According to HSE06 with spin-orbit coupling, Zn2AuAlTe4 in I-42m, no. 121 has a minimum direct gap minus fundamental gap from HSE06 with spin-orbit coupling of 0.00 eV and an E_g(HSE06) − E_g(HSE06+SOC) of 0.24 eV.

At the HSE06 with spin-orbit coupling level, Y3BiO6 in Ia-3, no. 206 shows a minimum direct gap minus fundamental gap from HSE06 with spin-orbit coupling of 0.00 eV and an E_g(HSE06) − E_g(HSE06+SOC) of 0.29 eV.

According to HSE06 with spin-orbit coupling, GeSi in P-3m1, no. 164 has a minimum direct gap minus fundamental gap from HSE06 with spin-orbit coupling of 0.03 eV and an E_g(HSE06) − E_g(HSE06+SOC) of 0.09 eV.

According to HSE06 with spin-orbit coupling, orthorhombic perovskite LaInO3 has a minimum direct gap minus fundamental gap from HSE06 with spin-orbit coupling of 0.13 eV and an E_g(HSE06) − E_g(HSE06+SOC) of 0.00 eV.

At the HSE06 with spin-orbit coupling level, Bi2Sb2TeSe5 in P2/m, no. 10 shows a minimum direct gap minus fundamental gap from HSE06 with spin-orbit coupling of 0.00 eV and an E_g(HSE06) − E_g(HSE06+SOC) of 0.58 eV.

At the HSE06 with spin-orbit coupling level, BiOTe2 in C2 shows a minimum direct gap minus fundamental gap from HSE06 with spin-orbit coupling of 0.08 eV and an E_g(HSE06) − E_g(HSE06+SOC) of 0.27 eV.

At the HSE06 with spin-orbit coupling level, BeAl2C2 in P-4m2 shows a minimum direct gap minus fundamental gap from HSE06 with spin-orbit coupling of 0.20 eV and an E_g(HSE06) − E_g(HSE06+SOC) of 0.01 eV.

According to HSE06 with spin-orbit coupling, LuHf2Pt3Sn2Bi in C222_1, no. 20 has a minimum direct gap minus fundamental gap from HSE06 with spin-orbit coupling of 0.04 eV and an E_g(HSE06) − E_g(HSE06+SOC) of 0.12 eV.

According to HSE06 with spin-orbit coupling, NaBiMo2O8 in I-4 has a minimum direct gap minus fundamental gap from HSE06 with spin-orbit coupling of 0.47 eV and an E_g(HSE06) − E_g(HSE06+SOC) of 0.38 eV.

According to HSE06 with spin-orbit coupling, InSe in Pnnm has a minimum direct gap minus fundamental gap from HSE06 with spin-orbit coupling of 0.42 eV and an E_g(HSE06) − E_g(HSE06+SOC) of 0.01 eV.

According to HSE06 with spin-orbit coupling, KBiTe2 in R-3m, no. 166 has a minimum direct gap minus fundamental gap from HSE06 with spin-orbit coupling of 0.10 eV and an E_g(HSE06) − E_g(HSE06+SOC) of 0.84 eV.

According to HSE06 with spin-orbit coupling, PbBi4S7 in P-3m1, no. 164 has a minimum direct gap minus fundamental gap from HSE06 with spin-orbit coupling of 0.00 eV and an E_g(HSE06) − E_g(HSE06+SOC) of 0.62 eV.

According to HSE06 with spin-orbit coupling, AgAu2NbTe4 in P-42m, no. 111 has a minimum direct gap minus fundamental gap from HSE06 with spin-orbit coupling of 0.38 eV and an E_g(HSE06) − E_g(HSE06+SOC) of 0.09 eV.

According to HSE06 with spin-orbit coupling, PbBi2S4 in R-3m, no. 166 has a minimum direct gap minus fundamental gap from HSE06 with spin-orbit coupling of 0.04 eV and an E_g(HSE06) − E_g(HSE06+SOC) of 0.64 eV.

At the HSE06 with spin-orbit coupling level, ilmenite-type CuVO3 in R-3, no. 148 shows a minimum direct gap minus fundamental gap from HSE06 with spin-orbit coupling of 0.04 eV and an E_g(HSE06) − E_g(HSE06+SOC) of 0.02 eV.

According to HSE06 with spin-orbit coupling, Tl2CdGeS4 in I-42m, no. 121 has a minimum direct gap minus fundamental gap from HSE06 with spin-orbit coupling of 0.00 eV and an E_g(HSE06) − E_g(HSE06+SOC) of 0.22 eV.

At the HSE06 with spin-orbit coupling level, AgAlTe2 in I-42d, no. 122 shows a minimum direct gap minus fundamental gap from HSE06 with spin-orbit coupling of 0.00 eV and an E_g(HSE06) − E_g(HSE06+SOC) of 0.20 eV.

According to HSE06 with spin-orbit coupling, RbPb2BiSe4 in R3m, no. 160 has a minimum direct gap minus fundamental gap from HSE06 with spin-orbit coupling of 0.08 eV and an E_g(HSE06) − E_g(HSE06+SOC) of 0.48 eV.

According to HSE06 with spin-orbit coupling, GaAlO3 in R3c has a minimum direct gap minus fundamental gap from HSE06 with spin-orbit coupling of 0.08 eV and an E_g(HSE06) − E_g(HSE06+SOC) of 0.00 eV.

At the HSE06 with spin-orbit coupling level, HgBe2Te3 in I-4m2, no. 119 shows a minimum direct gap minus fundamental gap from HSE06 with spin-orbit coupling of 0.06 eV and an E_g(HSE06) − E_g(HSE06+SOC) of 0.31 eV.

According to HSE06 with spin-orbit coupling, AgCd2GaTe4 in I-42m, no. 121 has a minimum direct gap minus fundamental gap from HSE06 with spin-orbit coupling of 0.00 eV and an E_g(HSE06) − E_g(HSE06+SOC) of 0.25 eV.

According to HSE06 with spin-orbit coupling, Cd4TeS3 in R3m has a minimum direct gap minus fundamental gap from HSE06 with spin-orbit coupling of 0.00 eV and an E_g(HSE06) − E_g(HSE06+SOC) of 0.31 eV.

According to HSE06 with spin-orbit coupling, chalcopyrite CuAlTe2 has a minimum direct gap minus fundamental gap from HSE06 with spin-orbit coupling of 0.00 eV and an E_g(HSE06) − E_g(HSE06+SOC) of 0.22 eV.

According to HSE06 with spin-orbit coupling, Li2Cu2SiTe3Se in Pmn2_1, no. 31 has a minimum direct gap minus fundamental gap from HSE06 with spin-orbit coupling of 0.19 eV and an E_g(HSE06) − E_g(HSE06+SOC) of 0.13 eV.